| formula | symmetry | case | theory | remark | result |
|---|---|---|---|---|---|
| LuMo6S8 | R-3 | after r2SCAN structural relaxation | PBEsol + Boltzmann transport with a constant mean free path | not checked against measurements | three-axis-averaged transverse orbital Δρ/ρ(0) at Bℓ = 100 T nm (ℓ the mean free path) 1.2 %; three-axis-averaged transverse orbital Δρ/ρ(0) at Bℓ = 1000 T nm (ℓ the mean free path) 31 %; longitudinal Lorentz-force magnetoresistance Δρ/ρ0 (three-axis mean, B × mean free path = 100 T nm) 0.49 %; longitudinal Lorentz-force magnetoresistance Δρ/ρ0 (three-axis mean, B × mean free path = 1000 T nm) 16 % |
| fluorinated α-Al2O3(0001), with 15.3 F per nm² | - | ligand transfer F* + NbCl5 → Cl* + NbFCl4, which hands Cl to a top Al atom (originally bonded to 3 O and 3 F), 1.37 nm² cell | r2SCAN+rVV10 | not checked against measurements | energy of adsorption before the reaction step (negative if bound) -0.37 eV; reaction energy from the separated reactants to the separated products, in the surface's lowest form found 0.90 eV |
| gas-phase ion-pair formation e⁻ + SiCl2(SMe2) → SiCl(SMe2)⁺ + Cl⁻ + e⁻ | - | - | r2SCAN-D4//ωB97X-D3(BJ) | not checked against measurements | thermodynamic threshold (T = 0 K) 6.97 eV |
| substitutional hydrogen on an oxygen site, H_O, in amorphous indium gallium zinc oxide (In:Ga:Zn = 1:3:6) | - | q = +1, H bound to 3 Zn at 1.77/1.84/1.84 Å, closest H···O contact 2.92 Å | r²SCAN | a learned potential made the glass; this method's wavenumbers just missed their lab check | harmonic ν_max of H 1204 1/cm; Bader charge of H -0.47 e |
| the reaction cyclo[CH(SiCl2)CHCHCHCH]* → cyclo[CH(SiCl)CHCHCHCH]* + Cl* on Si-terminated MnP-type RhSi(011) (axes b < a < c) | - | - | r2SCAN+rVV10//rev-vdW-DF2 | the same calculation in rev-vdW-DF2 missed its lab check | barrier height from the adsorbed reactant to the transition state 0.49 eV |
| iridium | Fm-3m | vacancy-mediated migration of Ru, substitutional on the Ir site, paired with V_Ir | optB86b-vdW on r2SCAN geometries | not checked against measurements | barrier to long-range 3D migration 2.73 eV; highest transition-state energy among the impurity hops, referenced to the ground-state impurity–vacancy complex 2.73 eV; solute–vacancy binding energy (positive = attractive) -0.03 eV |
| pristine monoclinic ZrO2(-111) | - | etch step CF4(g) → CF3 (on 1 O) + F (on 1 Zr) (CF4 breaking its C-F bond), surface unit cell of 1.33 nm² | r2SCAN+rVV10 | not checked against measurements | intrinsic barrier from the adsorbed state 2.06 eV; energy of the transition state relative to the isolated reactants 1.68 eV; reverse barrier 3.84 eV; overall barrier (largest rise from any state to a later one) 2.06 eV |
| low-density a-InGaZnO4 model with ρ = 5.24 g·cm⁻³ | - | O atom (bonded to 2 In and 2 Zn; 2.82 Å from the defect) at an O vacancy (charge 0; the missing O was bonded to 1 Ga and 3 Zn; nearest metals Ga at 1.6 Å, Zn at 1.7 Å, Zn at 2.5 Å, Zn at 2.6 Å and Zn at 3.7 Å) | HSE06 on r2SCAN geometries | such values missed their lab check; a learned potential made the glass | oxygen-17 quadrupolar coupling C_Q 3.69 MHz |
| Ti substituting for one Ru atom at a depth of 4.2 Å in Al/Ru-terminated RuAl(110) | - | - | rev-vdW-DF2 | - | Ti height above the topmost atoms of the clean surface -4.05 Å; distance of Ti from the ideal lattice position 0.17 Å; closest titanium–ruthenium contact distance 2.69 Å; closest titanium–aluminum contact distance 2.69 Å; Bader charge on Ti 1.09 e; maximum atomic displacement d_max in the host 0.25 Å |
| tantalum nitride | P-6m2 | Ru_i diffusion | r²SCAN | - | Q_Bader(Ru), lowest-energy state -0.63 e; m_Ru, lowest-energy state 0.0 μB; ground-state relaxation volume 23.3 Å^3; nearest ruthenium-nitrogen separation in the lowest-energy state 1.92 Å; nearest ruthenium-tantalum separation in the lowest-energy state 2.30 Å |
| free pair of neutral hydrogen and carbon atoms | - | in the lowest electronic state located | scalar-relativistic r2SCAN | - | energy difference ΔE between the second-lowest and lowest electronic configurations found at a separation of 0.45 Å 0.17 eV; energy difference ΔE between the second-lowest and lowest electronic configurations found at a separation of 0.5 Å 0.19 eV; energy difference ΔE between the second-lowest and lowest electronic configurations found at a separation of 0.6 Å 0.18 eV; energy difference ΔE between the second-lowest and lowest electronic configurations found at a separation of 0.7 Å 0.14 eV; energy difference ΔE between the second-lowest and lowest electronic configurations found at a separation of 0.8 Å 0.06 eV; energy difference ΔE between the second-lowest and lowest electronic configurations found at a separation of 0.9 Å 0.04 eV |
| magnesium oxide | - | substitutional Er impurity at the Mg site (Er_Mg), net charge +1 e | r²SCAN | - | shortest Er–O distance around Er (×6) 2.17 Å; force constant k of the Er–O stretch (6 nearest O atoms) 6.4 eV/Å² |
| amorphous Ga-Zn oxide (Ga:Zn = 1:1) | - | Ga atom (neighbours O at 1.80, 1.84, 1.87 and 1.87 Å; nearest metal Zn at 2.93 Å; 4.58 Å from the defect) at an O vacancy (charge +1; the missing O was bonded to 2 Ga and 1 Zn; nearest metals Ga at 1.8 Å, Zn at 2.5 Å, Ga at 2.7 Å, Zn at 3.6 Å and Ga at 3.7 Å) | r²SCAN | not checked against measurements; a learned potential made the glass; this method's Ga and In couplings were 30 to 70% too small in two measured radicals; the isotropic part lacks core polarization; this form is never the stable one in HSE06 | ⁶⁹Ga isotropic hyperfine coupling constant 70.9 MHz; smallest-magnitude ⁶⁹Ga A-tensor principal value 67.8 MHz; ⁶⁹Ga hyperfine tensor eigenvalue of second-largest magnitude 68.0 MHz; ⁶⁹Ga hyperfine principal value (largest in magnitude) 77.1 MHz |
| free pair of neutral chromium and cesium atoms | - | lowest electronic state obtained, classical binary collision, repulsive part of the potential only, cesium on chromium at rest, incident energy in the lab frame | scalar-relativistic r2SCAN | not checked against measurements | nuclear stopping power per unit atomic number density at 356 eV 670 eV Å²; nuclear stopping power per unit atomic number density at 1067 eV 1230 eV Å²; nuclear stopping power per unit atomic number density at 3556 eV 2160 eV Å²; nuclear stopping power per unit atomic number density at 10668 eV 3380 eV Å² |
| Heusler AgAuZn2 | - | - | PBEsol + Boltzmann transport with electron-phonon scattering | the same calculation in r2SCAN missed its lab check | phonon-limited electrical resistivity at 295 K 6.37 micro-ohm cm; λ_mfp at 295 K, from ρλ/ρe-ph 13.2 nm |
| Zn-covered W(110) surface (atomic Zn adlayer) | - | 1.14 nm² surface supercell | optB88-vdW//rev-vdW-DF2 | not checked against measurements; lies above a mixture of thinner and denser layers in rev-vdW-DF2 | mean energy of adsorption per adsorbed species at 2.6 nm⁻² (more negative = stronger binding, zero = unbound) -1.52 eV; mean energy of adsorption per adsorbed species at 5.3 nm⁻² (more negative = stronger binding, zero = unbound) -1.61 eV; mean energy of adsorption per adsorbed species at 7.9 nm⁻² (more negative = stronger binding, zero = unbound) -1.66 eV; mean energy of adsorption per adsorbed species at 10.5 nm⁻² (more negative = stronger binding, zero = unbound) -1.71 eV; mean energy of adsorption per adsorbed species at 16.7 nm⁻² (more negative = stronger binding, zero = unbound) -1.58 eV |
| gaseous MnO2F⁻ | - | quartet, anion of: fluorodioxomanganese | ωB97X-D3(BJ) | a ground state's spin is unsure | harmonic normal-mode frequency no. 1 of 6 counted from the lowest 202 1/cm; harmonic normal-mode frequency no. 2 of 6 counted from the lowest 226 1/cm; harmonic normal-mode frequency no. 3 of 6 counted from the lowest 314 1/cm; harmonic normal-mode frequency no. 4 of 6 counted from the lowest 598 1/cm; harmonic normal-mode frequency no. 5 of 6 counted from the lowest 960 1/cm; harmonic normal-mode frequency no. 6 of 6 counted from the lowest 968 1/cm |
| LiPt7 | Fm-3m | - | HSE | not checked against measurements; this method has a lower state, which isn't used | Fermi surface area (both spin channels included) 50.5 Å⁻²; average Fermi velocity 6.46 ×10⁵ m/s; density of states at the Fermi level 0.924 states/(eV atom) |
| individual Cs atom on free-standing graphene with a pore-6 defect (six atoms of one ring removed), its 6 edge atoms each decorated with a single F | - | - | r2SCAN+rVV10 | not checked against measurements | Eb for penetration through the sheet, from the landing site 3.52 eV |
| Na_i in amorphous Ta75Si25 | - | largest interstitial voids as initial sites, relaxed, arithmetic mean over sites | r²SCAN | not checked against measurements; a learned potential made the glass | incorporation energy with respect to bulk Na 4.15 eV |
| extra Mo atom in hydrogenated amorphous silicon carbide (SiC:H) with 42% H | - | defect charge 0, energetically preferred site of each cell, arithmetic mean over cells | PBEsol on r2SCAN geometries | not checked against measurements; the glass is a bond-switching model | incorporation energy with respect to bulk Mo 2.28 eV; dissolution energy with respect to a free Mo atom -4.84 eV |
| o-hafnium oxide | Pca21 | V_O-mediated C_O diffusion, path: the lowest for long-range travel along one line, charge -2 | r²SCAN | a rival form or path lies close; it may have changed its form; not checked against measurements | activation energy for migration under -2% biaxial strain in the (001) plane 3.373 eV; activation energy for migration under +2% biaxial strain in the (001) plane 2.490 eV |
| H atom loss from gaseous PHCl to form PCl | - | - | r2SCAN-D4//ωB97X-D3(BJ) | not checked against measurements | BDE at 0 K 2.98 eV |
| tetragonal (P42/nmc) Hf0.5Zr0.5O2 with Ge on 6.25% of the cation sites | - | clamped to the polar phase's (111) plane at -1% biaxial strain, in its own lowest orientation, one quasi-random Hf15Zr15Ge2O64 cell | r2SCAN+rVV10 | the tetragonal cell is distorted, and is tetragonal only on average | effective coordination number of O 3.1; mean bond distance of O to its bonded neighbours 2.099 Å |